At the HSE06 on r²SCAN geometries level, an O atom (bonded to 1 In and 2 Ga; 2.86 Å from the defect) at interstitial H (charge -1; as a hydroxyl; nearest metals Ga at 2.5 Å, In at 2.6 Å, In at 2.7 Å, In at 3.0 Å and In at 3.2 Å) in amorphous phase of In-Ga-Zn-O with 2:3:1 cation stoichiometry (remark: such values missed their lab check; a learned potential made the glass; it may ionize in a larger cell; metals trap two of the electrons, and in HSE06 such forms are almost never as stable as charge +1) shows a quadrupole coupling C_Q of ¹⁷O of 5.53 MHz. According to r²SCAN on HSE06 geometries, Rh replacing Mg in magnesium monoxide (charge +2, spin 1/2, about D4h symmetry, nucleus: O with 6 Mg at 2.09 to 2.13 Å, 3.62 Å from the atom with the most spin, mean of 8 alike) (remark: in a test radical the isotropic part was over 25% off the all-electron value) has an isotropic ¹⁷O hyperfine coupling a of -0.86 MHz and an axial ¹⁷O hyperfine coupling b (A∥ = a + 2b) of -0.86 MHz. At the RPBE level, cadmium(II) telluride (F-43m) ([210] tensile deformation with full transverse and shear relaxation) (remark: the same calculation in r2SCAN missed its lab check) shows an ideal tensile strength (first peak of the true stress) of 4.91 GPa. According to CCSD(T)//ωB97X-D3(BJ), the gas-phase dissociative ionization e⁻ + TeCl(OtBu) → Te(OtBu)⁺ + Cl + 2 e⁻ (remark: not checked against measurements) has a thermochemical threshold energy at 0 K of 10.66 eV. At the r²SCAN+rVV10 level, polar orthorhombic ZrO2 (space group Pca2_1) with 3.12% of the cations replaced by Ge and 3.12% by Ce (unstressed, one Zr30GeCeO64 SQS, +P to −P along the lowest unconstrained path located, 32 f.u. switched) shows a volume per cation site (at the transition state) of 34.23 Å³ and a theoretical band gap (at the transition state) of 2.5 eV. At the r²SCAN+rVV10 level, perovskite-phase SrZrO3 with Mg occupying 1 of the Sr sites in 8 formula units (no residual stress, S.G. Pm, a ≤ b ≤ c in the pseudocubic frame) (remark: not checked against measurements) shows a lattice constant a of 4.080 Å, a lattice constant b of 4.088 Å, a lattice constant c of 4.091 Å, a volume per formula unit of 68.22 Å³, a mean bond angle at the anions that join octahedra of 153.3 degrees and a largest deviation of a cell angle from 90° of 0.9 degrees. At the one-shot HSE06 on r²SCAN+rVV10 orbitals and geometries level, a freestanding (110)-oriented film of GeO2 in the α-PbO2 structure (Pbcn, 8 cation layers thick) (indexing cell: 4.3 × 5.3 × 4.8 Å, adsorbates: none) (remark: not checked against measurements) shows a surface energy (mean of both faces) of 1.3 J/m2, an energy relative to the bulk rutile (P42/mnm) phase of 280.2 meV per cation and an energy of the crystal that it was cut from relative to the bulk rutile (P42/mnm) phase of 115 meV per cation. At the HSE06+rVV10 on r²SCAN+rVV10 geometries level, one Y atom on free-standing monolayer 1T-TiS2 with one S vacancy in the upper face (remark: not checked against measurements) shows a barrier to pass through the sheet from where it lands (from above) of 1.48 eV and a barrier to pass through the sheet from where it lands (from below) of 1.85 eV. According to rev-vdW-DF2, one H atom filling a single Ir vacancy 0.8 Å beneath the Si-terminated (011) facet of IrSi (b < a < c, H relaxed to the side of the vacancy, includes forming the vacancy) (remark: this method missed its lab check on pure metals; metastable, as the impurity lies lower away from the site) has a substitution energy (H taken from gaseous ½ H2, Ir returned to solid Ir) of 1.06 eV and a segregation energy (from the like site 3.5 Å deep, negative if this site is favored) of -0.46 eV. According to r²SCAN+rVV10//rev-vdW-DF2, atomic H adsorbed on Ni/Si-terminated NiSi(111) precovered with 1.9 dmap per nm² (1.54 nm² cell, dmap: 1-dimethylamino-2-propoxide) (remark: the same calculation in rev-vdW-DF2 missed its lab check on clean surfaces; the layer rearranges into a lower form than its reference; the clean surface's cell may differ in width) has a change in adsorption energy from the clean surface (positive if weaker) of -0.02 eV. At the r²SCAN on r²SCAN+rVV10 geometries level, a Cl atom (in AlCl2; bonded to Al, and to Ga of the surface; accepting an H bond from O) of the adsorbed product of the step O-H* + AlCl3 → O-AlCl2* + HCl on hydroxylated β-Ga2O3(010) (5.8 terminal OH/nm², 5.8 bridging OH/nm²) (at a coverage of 0.73/nm²) (remark: the product may have lower forms) shows a Bader charge of Cl (ground state) of -0.76 e, a Bader charge of Cl (with the core hole, counting its charge) of -0.01 e and an adsorbate's gain of Bader electrons with the core hole (which overstates the charge transfer) of 0.21. At the RPBE level, H diffusion along the Σ7 (21-30)[0001] symmetric tilt grain boundary in hcp Ru (remark: the same calculation in r2SCAN missed its lab check) shows an activation energy including any defect formation (along [0001]) of 0.13 eV, an activation energy including any defect formation (along [4-510]) of 0.89 eV, an activation energy in the easiest direction minus the bulk's of -0.36 eV and an activation energy in the easiest direction minus the bulk's, plus the segregation energy of -0.63 eV. According to G0W0@ωB97X-D3(BJ)//ωB97X-D3(BJ), gaseous BiPh2 (name: diphenylbismuth) (remark: not checked against measurements) has a binding energy of occupied level 7 (counted from the highest, with levels of like energy grouped) of 12.1 eV, a binding energy of occupied level 8 (counted from the highest, with levels of like energy grouped) of 12.5 eV, a binding energy of occupied level 9 (counted from the highest, with levels of like energy grouped) of 12.7 eV, a binding energy of occupied level 10 (counted from the highest, with levels of like energy grouped) of 12.8 eV, a binding energy of occupied level 11 (counted from the highest, with levels of like energy grouped) of 13.3 eV and a binding energy of occupied level 12 (counted from the highest, with levels of like energy grouped) of 14.3 eV. According to r²SCAN+rVV10, tetragonal MoSi2(110)/graphene-bilayer coincidence interface with Sb replacing Si (1 solute atom/0.71 nm², supercell matching 4:13 surface cells, rotation θ = 13.9°, ε(graphene) = 2.1%, 1.8%) (remark: not checked against measurements; an idealized interface, with no sites tried inside the graphene) has a free-surface segregation energy from a substitutional site in bulk MoSi2 (negative if bound) (solute on the MoSi2 fracture surface) of -2.44 eV. According to r2SCAN, the (111) surface of hafnium(III) nitride (Fm-3m) (topmost N atom on the N-terminated side of a relaxed 15.7 Å thick (1×1) slab, other side Hf-terminated, cleaved between planes 1.31 Å apart) (remark: r2SCAN probably overstates the clean faces' magnetism) has an outward displacement from the bulk site of -0.28 Å, a lateral displacement from the bulk site of 0.00 Å, a Bader charge of -1.56 e, a shortest N-Hf distance of 2.002 Å and an atomic magnetic moment of 0.00 μB. According to binary-encounter-Bethe (BEB) theory on G0W0 levels//ωB97X-D3(BJ), gaseous SCl3 (name: sulfur trichloride) (remark: not checked against measurements) has a total electron-impact ionization cross section at 70 eV of 14.1 Å², a total electron-impact ionization cross section at 100 eV of 13.4 Å², a total electron-impact ionization cross section at 200 eV of 10.2 Å², a total electron-impact ionization cross section at 500 eV of 5.78 Å² and a total electron-impact ionization cross section at 1000 eV of 3.45 Å². At the r2SCAN level, H diffusing interstitially in titanium carbosilicide (P63/mmc) (H in 1-fold C coordination at the rate-determining saddle point for three-dimensional diffusion) shows a shortest H-C distance of 1.12 Å, a distance of H from the nearest ideal C site of 1.03 Å and a length of H's hop of 1.38 Å. According to r²SCAN ΔSCF on r²SCAN+rVV10 geometries, a Zr atom (bonded to 4 Cl, and to 2 F of the surface) of intact adsorbed ZrCl4 on Si(100)-(2×1), with one F on each dimer atom (coverage 0.85 per nm²) (remark: not checked against measurements; at best metastable, as a reacted form is lower; less sure for a transition metal in a compound) has an initial-state part of the Zr 3d5/2 shift (relative to Zr bonded to 4 Cl in gaseous ZrCl4) of 0.44 eV. According to ωB97M-V//r²SCAN+rVV10, the reaction N2H4(g) + H* → N2H3* + H2(g) (exchange with a surface group; the molecule's H atom bonds to the surface group's H atom, and the rest of the molecule stays on the surface) at a surface Ga atom on otherwise clean GaN(10-10) (1.32 nm² cell) (remark: not checked against measurements) has a reaction energy (from the separated reactants to the separated products) of -0.46 eV, a reaction energy (from the separated reactants to the separated products, at the best site found) of -1.16 eV, a reaction energy (from the separated reactants to the adsorbed products, before desorption) of -0.67 eV and a desorption energy of the gaseous product of 0.21 eV. At the r2SCAN level, B-segregated Rh(111)/Ti(0001) coincidence interface (lowest-energy interstice, 1 solute/1.00 nm², 16:13 surface cells, 13.9° twist, 1.6% and 1.6% strain in Ti) (remark: not checked against measurements; an idealized interface, with no sites tried inside the Ti; a lower structure may exist) shows a segregation energy from an interstitial site in bulk Rh (negative if bound) of -0.24 eV. According to PBE0-D3(BJ)//ωB97X-D3(BJ), the reactant-side complex (gas-phase ligand exchange, Sn(CH3)Cl3 + Al(CH3)3 → Sn(CH3)2Cl2 + Al(CH3)2Cl) (singlet spin state) (remark: not checked against measurements) has an enthalpy at 298 K relative to the separated reactants of -33.3 kJ/mol. At the level of a collision-limit estimate on ωB97M-V//PBE0-D3(BJ), the gas-phase reaction [Y(SiH3)3]2 → 2 Y(SiH3)3 (remark: not checked against measurements) shows a log10 of an upper bound on the high-pressure rate constant in s⁻¹ (200 °C) of -16.7, a log10 of an upper bound on the high-pressure rate constant in s⁻¹ (300 °C) of -9.9 and a log10 of an upper bound on the high-pressure rate constant in s⁻¹ (400 °C) of -5.2. At the r²SCAN with HSE06 band edges level, Co at an interstitial site in luzonite Ga0.75Al0.25As (chemically ordered alloy, growth conditions giving the lowest formation energy, Δμ(Co) = -0.17 eV with respect to elemental Co) (remark: a lower state may be missing; not checked against measurements) shows a formation energy with Fermi level at valence band top (charge +2) of 1.69 eV, a formation energy with Fermi level at valence band top (charge +1) of 1.17 eV, a formation energy with Fermi level at valence band top (charge 0) of 2.74 eV, a formation energy with Fermi level at valence band top (charge -1) of 4.37 eV and a formation energy with Fermi level in mid gap of 2.01 eV. At the r2SCAN level, diplatinum silicide (I4/mmm) ([001] tensile deformation with full transverse and shear relaxation) (remark: past the first instability in r2SCAN) shows a transverse strain (along [100], at 32.5% tensile strain) of -6.0 %, a transverse strain (along [100], at 35% tensile strain) of -6.3 %, a transverse strain (along [100], at 37.5% tensile strain) of -6.6 %, a transverse strain (along [100], at 40% tensile strain) of -6.8 %, a transverse strain (along [100], at 42.5% tensile strain) of -7.0 % and a transverse strain (along [100], at 45% tensile strain) of -7.2 %. According to r²SCAN + one-dimensional multiphonon theory with HSE06 coupling, C replacing O in ordered Hf0.5Zr0.5O2 (Pc) (O site, CN = 2 Hf + 2 Zr, ⟨d⟩ = 2.19 Å, M = 0 μB (q = +2) and 1 μB (q = +1), metastable geometry for q = +2) (remark: one charge is never the lowest (negative U); the host also self-traps holes; such values missed their lab check badly, and real capture can be far faster) has a direct multiphonon capture cross-section at 300 K (hole capture at charge +1) of 1.7e-18 cm². According to rev-vdW-DF2, the SiH2SiH2 adsorbate on a Sc/Si-terminated ScSi(010) slab (bulk axes c < a < b) has a shortest bond from adsorbate Si to surface Sc of 2.86 Å, a shortest bond from adsorbate H to surface Sc of 2.07 Å, a longest Si-H bond length within the adsorbate of 1.58 Å and a Si-Si bond length within the adsorbate of 2.38 Å. According to optB86b-vdW on r²SCAN geometries, Zr replacing Nb in niobium(III) nitride (P-6m2) (chemical potentials bounded by the elemental phases or spontaneous vacancy formation, competing compounds not considered) (remark: not checked against measurements) has a solution energy (Nb-rich, Zr from bulk Zr) of -0.35 eV and a solution energy (N-rich, Zr from bulk Zr) of -3.02 eV. According to RPBE on r²SCAN geometries, one impact of a neutral 35 eV Ar atom on uncovered amorphous Al2O3 surface (at normal incidence, lateral offsets 0.79 Å from O (0.6 Å down from the top) and 0.88 Å from Al (1.2 Å down from the top), surface at 0 K) (remark: not checked against measurements; one trajectory, not a mean; a learned potential made the glass) has a lasting energy change (of the relaxed slab and whatever left it, at rest, over the untouched slab and the free projectile) of 2.04 eV. According to r2SCAN, an In atom (bonded to 5 O; 3.41 Å from the defect) at an O vacancy (charge 0; the missing O was bonded to 2 Ga and 1 Zn; nearest metals Ga at 1.3 Å, Zn at 1.9 Å, Ga at 2.7 Å, Zn at 2.8 Å and In at 3.4 Å) in amorphous phase of In-Ga-Zn-O with 2:1:2 cation stoichiometry (remark: such values missed their lab check, which had only other elements; a learned potential made the glass; includes a lasting rearrangement of the glass) has a quadrupole coupling C_Q of ¹¹⁵In of 127 MHz and a field-gradient asymmetry η of 0.36. According to PBEsol, the band of the umbrella of CH3 bonded to N (one mode per cell) at the reacting site after the step O-H* + (O)2Hf(NEtMe)2* → (O)3Hf(NEtMe)* + HNEtMe (earlier: Hf(NEtMe)4 binds at O-H and loses NEtMe as HNEtMe, then the grafted group loses NEtMe as HNEtMe to another O-H) on amorphous SiO2 with 4.1 OH/nm² (A_cell = 1.5 nm²) (remark: not checked against measurements; one small patch, and a learned potential made the glass; the product may have lower forms; rough, from few k-points) has an infrared intensity (per cell, summed over both in-plane directions) of 0.5 km/mol. According to r2SCAN, an O atom (bonded to 1 Ga and 2 Zn; 3.72 Å from the defect) at an O vacancy (charge +2; the missing O was bonded to 2 Ga and 1 Zn; nearest metals Zn at 2.1 Å, Ga at 2.1 Å, Ga at 2.5 Å, Ga at 3.1 Å and Ga at 3.7 Å) in amorphous Ga-Zn-O with Ga:Zn = 1:1 (remark: not checked against measurements; a learned potential made the glass; includes a lasting rearrangement of the glass; without the cell's charged background, about 0.2 eV higher per unit of positive charge; with the core hole its sign may differ) has an initial-state O 1s binding-energy shift (relative to its element's mean in the defect-free film) of -0.15 eV and an initial-state O 1s binding-energy shift (relative to the same atom without the defect) of 0.03 eV. At the rev-vdW-DF2 level, the band of the symmetric Si-C stretch of CH3 bonded to Si (one mode per cell) at the reacting site after the step O-H* + SiMe3(NMe2) → O-SiMe3* + HNMe2 on bixbyite Y2O3(111) hydroxylated to 3.1 bridging OH groups per nm² (A_cell = 1.9 nm²) (remark: not checked against measurements; the product may have lower forms) shows an infrared intensity (per cell, field normal to the surface) of 0.2 km/mol.